Simulation summary

Within G0W0@ωB97X-D3(BJ)//ωB97X-D3(BJ), gaseous Hf(OtBu)2 (name: bis(tert-butoxo)hafnium) (remark: not checked against measurements) is found to have a binding energy of occupied level 1, counted from the highest, with levels of like energy grouped of 6.3 eV, a binding energy of occupied level 2, counted from the highest, with levels of like energy grouped of 10.4 eV, a binding energy of occupied level 3, counted from the highest, with levels of like energy grouped of 10.7 eV, a binding energy of occupied level 4, counted from the highest, with levels of like energy grouped of 12.6 eV, a binding energy of occupied level 5, counted from the highest, with levels of like energy grouped of 13.1 eV and a binding energy of occupied level 6, counted from the highest, with levels of like energy grouped of 13.2 eV.
The recoil ejection of Ge from the surface of bare Si0.5Ge0.5(100), with buckled dimers (p(2×2)) (kick along the outward normal to the Ge atom, which has 3 Ge-Si bonds to the surface and lies 0.05 Å below the highest atom, 1.22 nm² cell at 0 K, one trajectory after a recoil of 8.459 eV) was studied in r2SCAN molecular dynamics, where its magnetization integrated over the atomic spheres of the Ge at 10.69 fs equals 0.00 μB, its magnetization integrated over the atomic spheres of the Ge at 23.09 fs equals 0.00 μB, its magnetization integrated over the atomic spheres of the Ge at 37.33 fs equals 0.00 μB, its magnetization integrated over the atomic spheres of the Ge at 51.22 fs equals 0.44 μB, its magnetization integrated over the atomic spheres of the Ge at 70.45 fs equals 0.54 μB and its magnetization integrated over the atomic spheres of the Ge at 92.23 fs equals 0.62 μB.
Within PBE0-D3(BJ)//ωB97X-D3(BJ), the gas-phase ligand exchange Rh(Me-amd)(CO)2 + AlCl3 → RhCl(CO)2 + Al(Me-amd)Cl2 (Me-amd: N,N'-dimethylacetamidinate) (remark: not checked against measurements) is found to have a ΔH_rxn at 298 K of -26.3 kJ mol⁻¹.
C_O + H near the interface of amorphous HfO2 on amorphous In3GaZn2O8 (z = 2.5 Å into amorphous In3GaZn2O8, with z = 0 at interface 1) was studied in r2SCAN (remark: one site in one model; includes a wider rearrangement of the stack; not checked against measurements), where its binding energy with respect to atomic H (positive = exothermic binding), q = +1 → +1 equals 3.15 eV and its binding energy with respect to atomic H (positive = exothermic binding), q = 0 → 0 equals 3.42 eV.
an intermediate of the gas-phase ligand exchange Cu(dmap)2 + SiH2Cl2 → CuH(dmap) + SiHCl2OCH(CH2N(CH3)2)(CH3) (doublet, with both the old and the new bonds; dmap: 1-dimethylamino-2-propoxide) was studied in ωB97X-D3(BJ), where its entropy with respect to the infinitely separated reactants (298 K, 1 bar) equals -197.9 J/(mol K), its r(Cu–Si) for the extra bond linking the two reactants equals 2.58 angstrom, its MBO of the extra Cu–Si bond between the two reactants equals 0.32, its r(Cu–Cl) for the extra bond linking the two reactants equals 2.37 angstrom, its MBO of the extra Cu–Cl bond between the two reactants equals 0.50 and its Hirshfeld fragment charge (first reactant) equals 0.43 e.
Interstitial Pt in CaF2 [Fm-3m] was studied in DD-RSH-CAM (remark: the guest may have taken a host atom's site), where its shortest Pt–F bond length, q = +4 equals 1.88 angstrom and its shortest Pt–F bond length, q = +3 equals 1.91 angstrom.
Within LC-ωPBE-D3(BJ)/SMD//B3LYP-D4, the cleavage of the W–O bond by aqueous OH⁻ in the WO2(OH)-OWO2OH cluster model of WO3 (1 further explicit water, etchant at 1 mol/L, hydrolysis) (remark: this method missed its lab check; includes the metal's uptake of water; the metal may hold too few waters; with so few waters the separated reactants lie too high, so the etchant seems too reactive; forms with a further bridge, which can be much lower, were left out) is found to have a G_rel of the reactant complex (RC) at 25 °C, with the infinitely separated reactants set to zero of -126.3 kJ mol⁻¹.
As_Ge-N_O in tetragonal GeO2 (charge +1, spin 1/2, about Cs symmetry, nucleus: O with 1 As at 1.85 Å and 2 Ge at 1.94 Å, 2.43 Å from the atom with the most spin) was studied in PBEsol on HSE06 geometries, where its Fermi contact hyperfine coupling a_iso of ¹⁷O equals 4.09 MHz, its axial component of the ¹⁷O hyperfine tensor, (A∥ − A_iso)/2 equals -2.67 MHz, its ¹⁷O quadrupolar coupling constant CQ equals 7.95 MHz and its Voronoi atomic spin population ρ equals 0.009 electrons.
a short-circuited metal-ferroelectric-metal capacitor of P4mm PbTiO3(001) with RuO2-terminated SrRuO3(001) as the metal (17 cation planes thick, ending in PbO, cubic perovskite SrRuO3 strained to fit the film, abrupt single-domain model, with Ca in place of all the outermost cations at its top interface, polarized away from the top interface, at the interface that the polarization points away from) was studied in r2SCAN+rVV10 (remark: not checked against measurements), where its film–electrode spacing, measured from the outermost cations to the first electrode plane equals 2.30 angstrom, its out-of-plane buckling of the electrode's atomic layer adjacent to the film equals 0.09 angstrom, its net Bader charge on the half of the electrode adjacent to the interface equals -0.35 e/nm², its Bader atomic charge averaged over the film's outermost O atoms equals -1.13 e and its furthest extent of the film's oxygen beyond its last cation layer towards the electrode equals 0.35 angstrom.
Within rev-vdW-DF2, an ordered monolayer of the phosphonic acid C12H27O3P (R-PO(OH)2 → RPO3H* + H*, R = dodecyl, H* on a surface anion) on uncoated RuO2(110) substrate (coverage 2.55 molecules nm⁻², 1 per surface cell) (remark: not checked against measurements; r2SCAN+rVV10's magnetism here may be an artefact; without spin, though the layer may be magnetic) is found to have an energy change per molecule on reaction of the gas with the uncoated surface (negative if energy is released) of -4.35 eV and an areal reaction energy ΔE/A (uncoated surface and gas as reference, ΔE < 0 favorable) of -11.1 eV/nm².
Within r2SCAN+rVV10, InMe3 adsorbed on bare TaC(100) (coverage 0.78 per nm², intact) is found to have a net Bader charge of the adsorbate of -0.12 e and a Δφ upon adsorption of -0.11 eV.
Within r2SCAN, V_O near the orthorhombic Hf0.5Zr0.5O2(100)/amorphous SiO2 interface (0.3 Å into the orthorhombic Hf0.5Zr0.5O2 from interface 2, total charge 0, reaction: the O vacancy + H2 → 2 H on its cations) (remark: one path at one site in one model; may include a change elsewhere in the stack; not checked against measurements) is found to have a forward energy barrier of 0.91 eV, an energy of the transition state relative to the final state of 1.39 eV and an EFS − EIS of -0.48 eV.
Within r2SCAN, Cr impurity in V2N [P-31m] (element-rich limits at μi = μi(pure element) or where a vacancy formation energy reaches zero, other compounds neglected) (remark: not checked against measurements) is found to have an equilibrium interstitial diffusion activation energy Q in the V-rich limit, measured from its lowest-energy site of 4.84 eV and an equilibrium interstitial diffusion activation energy Q in the N-rich limit, measured from its lowest-energy site of 6.49 eV.
Within HSE06 on r2SCAN geometries, one excess Hf atom in hydrogenated a-SiN at 20 at.% H (net charge +1, Fermi energy at midgap, cell average over ground-state sites) (remark: not checked against measurements; the glass is a bond-switching model; the glass settled further in some cells) is found to have an E_sol (ref. free Hf atom) of -5.30 eV.
Within harmonic transition-state theory on optB88-vdW//rev-vdW-DF2, Si2H6(ads) → SiH3SiH2(ads) + H(ads) on TaSi2(10-12) (Si termination, Br precoverage 7.9 nm⁻²) (supercell area of 1.53 nm²) (remark: the same calculation in rev-vdW-DF2 missed its lab check on clean surfaces' barriers; the surface itself rearranges; an adsorbed state may be short-lived; the layer has a lower arrangement that the search missed; the saddle has no imaginary mode on a rigid slab; the layer rearranges into a higher form than its reference, and a lower one may exist; may include a further rebuilding of the surface; DFT didn't follow the whole path) is found to have a base-10 logarithm of the per-site reverse rate constant in s⁻¹ at 300 °C and unit coverages of 8.6.
Within r2SCAN + T-matrix, P_i in rocksalt MgO (q = -1) (remark: not checked against measurements; the defect's scattering is probably a little low; a charged defect's resonance can depend on the cell's size) is found to have a frequency of the lowest phonon-scattering resonance, sharp or broad, determined from scattering phase shifts of 3.5 THz.
Ge_P in cubic GaP (charge 0, spin 1/2, about C1 symmetry, nucleus: Ga with 3 P at 2.34 to 2.36 Å and 1 Ge at 2.52 Å, 2.52 Å from the atom with the most spin) was studied in PBEsol on HSE06 geometries (remark: sensitive to the k-mesh; the isotropic part lacks core polarization), where its A_iso(⁶⁹Ga) equals 66.7 MHz and its axial hyperfine coupling constant b of ⁶⁹Ga (with A∥ = a + 2b) equals 28.4 MHz.
Within r2SCAN+rVV10, the reaction Sc* + 3 CF3COOH(g) → Sc vacancy holding 3 H + Sc(CF3COO)3(g) at a top Sc atom (originally bonded to 5 O) on clean bixbyite Sc2O3(111) (1.67 nm² supercell) (remark: this method missed its lab check on which materials etch) is found to have a total reaction energy per atom removed of -0.61 eV.
TaI2* → TaI* + I* on Al-terminated Al3Ta(110) with 17.2 Al/nm² preadsorbed (supercell area of 1.4 nm²) was studied in harmonic transition-state theory on rev-vdW-DF2 (remark: this method missed its lab check on clean surfaces' barriers; the surface itself rearranges; an adsorbed state may be short-lived; the products may have a lower form, or attract), where its base-10 logarithm of the per-site reverse rate constant in s⁻¹ at 300 °C and unit coverages equals 13.1.
Within rev-vdW-DF2//r2SCAN+rVV10, the removal of one surface atom as GeCl2(g) on Ge(111), with one Cl on each top Ge atom, after adsorbing 3.2 Cl per nm² (1.25 nm² cell) (remark: not checked against measurements; a rebuilt layer, which a real surface needn't reach; an upper bound) is found to have a lowest removal energy found among the sites, with any ligands supplied by the surface of 0.63 eV.
An O atom (bonded to 3 In and 1 Zn; 2.88 Å from the defect) at an O vacancy (charge +2; the missing O was bonded to 2 In and 2 Zn; nearest metals Zn at 2.4 Å, In at 2.6 Å, Zn at 2.6 Å, In at 2.7 Å and In at 3.3 Å) in amorphous indium gallium zinc oxide with an atomic ratio of In:Ga:Zn = 5:1:3 was studied in HSE06 on r2SCAN geometries (remark: such values missed their lab check; a learned potential made the glass; includes a lasting rearrangement of the glass), where its ¹⁷O QCC (C_Q) equals -2.26 MHz.
an isolated slab with 6 metal-atom layers built from bulk P42/nmc Hf0.5Zr0.5O2 in the (101) orientation (indexed on a 3.6 × 3.6 × 5.2 Å cell, Hf and Zr in alternate planes, bare, doped with 1 N for O and 1 F for O per 45 Å² cell, dopants in the second cation layer) was studied in r2SCAN+rVV10 (remark: not checked against measurements; the doped film is only metastable; the k-mesh can miss a band edge), where its ionisation energy I for the face near the dopant sites equals 6.32 eV, its IE (face away from the dopants) equals 7.15 eV, its E_vac − E_CBM at the surface near the dopants equals 2.42 eV, its E_vac − E_CBM at the far surface equals 3.26 eV and its calculated band gap (counting any surface states) equals 3.9 eV.
Within rev-vdW-DF2, the dissociation of adsorbed HCOOH into adsorbed HCOO and H on the Rh(211) surface precovered with 1.7 MeCp ligands per nm² (supercell area of 1.78 nm²) (remark: this method missed its lab check on clean surfaces' barriers; the layer has a lower arrangement that the search missed; any barrier to entering the layer is left out) is found to have a transition-state energy referenced to the vapor-phase reactant of -0.77 eV.
cleavage of the Si–C bond in Si(OSiH3)2(OH)-CH3, a molecular model of low-k organosilicate glass, by aqueous HF + H3O⁺ (microsolvated by 3 additional H2O, c(preassociated etchant) = 1 mol/L, associative path) was studied in ωB97M-V/SMD//B3LYP-D4 (remark: this method missed its lab check), where its G_rel of the reactant complex (RC) at 25 °C, with the infinitely separated reactants set to zero equals 24.8 kJ mol⁻¹, its ΔG_TS1 vs. isolated reactants (Si–F bond making plus 3 H transfers, T = 25 °C) equals 71.2 kJ mol⁻¹, its G_rel of the intermediate (adduct, 25 °C, separated reactants as reference) equals 36.9 kJ mol⁻¹, its G_rel of TS2 (Si–C scission + 2 H transfers, 25 °C, zero at isolated reactants) equals 164.6 kJ mol⁻¹ and its Gibbs free energy of the product complex relative to the separated reactants at 25 °C equals -85.6 kJ mol⁻¹.